Calculations on Li3PaSn2Se6 (space group C2/m) with r2SCAN meta-GGA yield an energy above the convex hull of 24 meV atom⁻¹, a cohesive energy Ec of 3.88 eV/atom, a ρ of 5.47 g/cm3 and a formation energy per atom including spin-orbit coupling of -1.144 eV/atom.
Calculations on Ca2NiN2 (space group I4/mmm) with r2SCAN meta-GGA yield a mean combined spin moment of each Ni atom and the polarization it induces of 1.87 Bohr magnetons.
Calculations on Y₂Sc₃S₆ (space group C2/m, no. 12) with r2SCAN meta-GGA yield a shear modulus μ of 54.4 GPa, an E-modulus of 134 GPa, a Poisson ratio of 0.23, a ρ of 3.69 g/cm3, a B of 83.1 GPa and a universal elastic anisotropy (AU) of 0.74.
Calculations on LiNb₁₃O₃₃ (space group C2/m, no. 12) with r2SCAN meta-GGA yield a 4d orbital population per Nb atom (occupied states) of 2.5, a DOS-weighted average of E − E_VBM over occupied Nb 4d states of -3.94 eV, a 2p orbital population per O atom (occupied states) of 4.8 and a DOS-weighted average of E − E_VBM over occupied O 2p states of -2.66 eV.
With r2SCAN meta-GGA, we obtain for Rh₃Pt₂Ga₃ (space group Immm, no. 71) a second-order elastic constant C11 of 269 GPa, a second-order elastic constant C12 of 199 GPa, a second-order elastic constant C13 of 184 GPa, a second-order elastic constant C22 of 318 GPa, a second-order elastic constant C23 of 148 GPa and a second-order elastic constant C33 of 287 GPa.
With r2SCAN meta-GGA, we obtain for Ca₃NiGa₃Si₂ (space group P-62m, no. 189) a maximum ρλ over the transport axes of 30.7 ×10⁻¹⁶ Ω m².
Calculations on AgPd₂O₄ (space group C2/m, no. 12) with r2SCAN meta-GGA yield a closest Pd–O contact distance of 2.04 Å and a closest Ag–O contact distance of 2.17 Å.
Calculations on MgTa₂(P₂O₇)₃ (space group P2₁/c, no. 14) with r2SCAN shifted to the HSE06 gap yield a photon energy hν at the 1 per micron onset of direct absorption of 5.42 eV, a computed blueshift of the absorption onset from the bandgap of 0.11 eV, a photon energy hν at the 10 per micron onset of direct absorption of 5.57 eV, an α_direct at λ = 589 nm of 0.00 per μm and a theoretical maximum power conversion efficiency of a 0.5 μm thick solar cell from direct absorption of 0.0 %.
With HSE06 hybrid DFT, we obtain for Cu₂ZrTe₃ (space group C2/m, no. 12) a computed bandgap energy of 0.30 eV.
With r2SCAN meta-GGA, we obtain for Sc₂HfCo₂ (space group C2/c, no. 15) an imaginary part of the dielectric constant due to interband transitions at 3 eV of 16 and an imaginary part of the dielectric constant due to interband transitions at 5 eV of 7.9.
Calculations on Ag₆Zn₃Ga₂ (space group P-1, no. 2) with r2SCAN meta-GGA yield a 4d-projected local density of states at the Fermi level per eV per silver atom of 0.044, a 3d-projected local density of states at the Fermi level per eV per zinc atom of 0.006, a 4s-projected local density of states at the Fermi level per eV per gallium atom of 0.076 and a 4p-projected local density of states at the Fermi level per eV per gallium atom of 0.42.
Calculations on YPdAl₄ (space group Cmcm, no. 63) with r2SCAN meta-GGA yield a density of states at the Fermi level of 0.31 per eV per atom.